Simulation summary

Crystal; Symmetry; System; Functional; Remark; Result
NiGeSb; Pca21; -; r2SCAN; -; net magnetization 0.00 μ_B/atom
LaAlSi2; P-3m1; (01-12) slab; PET-MAD (on structures that it relaxed, not DFT); -; "activation energy for dissociative chemisorption of H2(g) (ML potential energies and geometries) 0.25 eV; dissociation barrier of adsorbed H2 (MLIP, on MLIP-relaxed structures) 0.46 eV"
Y2Te2S; Immm; -; r2SCAN+rVV10; -; "volumetric mass density 4.99 g/cm3; energy relative to competing phases 70 meV/atom; crystal binding energy relative to isolated atoms 5.20 eV per atom"
Na2ZnO2; Ibam; element: Na, temperature: 600, vacancies: 2; PET-MAD corrected by r2SCAN, by classical dynamics; perhaps an upper limit; log₁₀ D_tr of Na (or upper bound) at 600 K for a vacancy fraction of 2% on its sublattice (classical MD, DFT-corrected potential) -5.97 cm²/s
Ba2Ca(O2)3; C2/c; -; HSE06; -; computed VBM–CBM gap 3.87 eV
NbC on nitride planes Al·Al·Al·Al·Al·Al·Al·Al·Al·Al·Al·Al·Al·Al on GaN at −2.4% strain, In in channel plane 4; -; -; PBEsol; planes in order from the GaN; "sheet density 25.3 10¹²/cm²; φ_b,mean 2.08 eV; minimum buckling height of the nitride planes 0.60 Å; depth of the 2DEG 7.87 Å; sub-band splitting 1.17 eV"
H|Ge1Si1|Cl at −1% strain with 8.5×10¹² holes per cm²; -; -; our DFT code (LDA, charged gate); -; band gap change due to the Stark effect 3 meV
Th(NH2)N; P21/c; -; HSE06; -; computed smallest valence-to-conduction band separation at the same k-point 3.93 eV
Sc2CBr2; R-3m; -; r2SCAN+rVV10; -; ΔE_f -1.53 eV per atom
Os (substrate)/Co3/Cu2 (cap); -; -; PBEsol; -; elastic strain energy stored in the magnetic film and capping layer 2.57 J/m²
Ra2ZnMoO6; Fm-3m; -; r2SCAN; -; "volumetric mass density 8.45 g/cm3; energy relative to competing phases 11 meV/atom; crystal binding energy relative to isolated atoms 5.20 eV per atom"
Ti4Sb2H; I4/mmm; -; r2SCAN+rVV10; -; ΔE_f -0.61 eV per atom
CsCl-type ZrRu; -; (100) slab; PBE; -; E_surf 2.25 J/m²
ThOsIrAsP; P4/nmm; (001) slab; PET-MAD, on structures that it relaxed and DFT didn't; on the Th side of (001), nearest to Ir; "dissociation barrier of adsorbed N2 (MLIP, on MLIP-relaxed structures) 1.10 eV; energy of the N2 dissociation transition state, optimised and evaluated with a machine-learned interatomic potential -0.77 eV; E_ads(dissociated N2, adjacent fragments, MLIP//MLIP) -2.13 eV"
TlOCl; Pmmn; (001) slab; HSE06, with the vacuum from r2SCAN+rVV10; -; "HSE06 ionization potential of the most stable surface 8.41 eV; HSE06 electron affinity 6.55 eV"
ATO-type SiO2 at 335 K and 8 bar; -; 20% Xe in Kr, emptied to 0.02 bar; VASP (PBE-D3); -; cyclic adsorption capacity 0.658 mmol/g
Hg4AuTe5; Imm2; non-spin-polarized; PBE; -; "volumetric mass density 7.69 g/cm3; crystal binding energy relative to isolated atoms 1.71 eV per atom; total density of states (TDOS) at E_F 0.34 per eV per atom"
(Li, Al) co-doped ZnTe–11% ZnSe (10^20.35 cm⁻³ Li, 10^20.2 cm⁻³ Al) grown at 1000 °C and anion share 0.8; -; -; HSE (33% exact exchange) with PBEsol spin-orbit shift; -; acceptor ionization energy E_A 0.0488 eV
LaNdAl6; P-6m2; hydrogen interstitial; r2SCAN; 4f moments left out; "H binding energy (one added atom) 0.09 eV; partial atomic volume of a single added H atom 0.3 Å³; change in total magnetic moment of the cell on adding one H atom 0.00 μ_B"
CuS2; Pnnm; (010) surface; r2SCAN; -; vacuum work function 5.31 eV
SnS, doped with 10^19.63 cm⁻³ Na, grown at 450 °C with anion share 1; -; -; our DFT code (r2SCAN); in holes, at the solubility limit; log10 of the doping limit per cubic centimeter 20.40
HfCd2B; P-3m1; -; r2SCAN; -; net magnetization 0.00 μ_B/atom
GaIn3As3P under −2% strain; -; -; VASP (HSE06, coarse mesh); -; "log₁₀ C_hhe (direct) -28.40 cm⁶/s; height of the lowest X or L valley 0.419 eV"
+1% strained F–Si(O)(O)–O–Si–Br surface dimer; -; -; VASP (PBE, half hole); -; "shift of the oxygen 1s core level -0.43 eV; Si 2p binding energy shift of the right atom 1.63 eV"